Crystal	Symmetry	Case	Method	Remark	Result
Ba2Mg2Sb3	#12	uniaxial ε_[001] = +1%, ε⊥ = 0	HSE06	-	calculated energy gap 0.8 eV
ZrGe2O6	P-31m	-	TASK	doubtful	electron effective mass m* 0.94 m0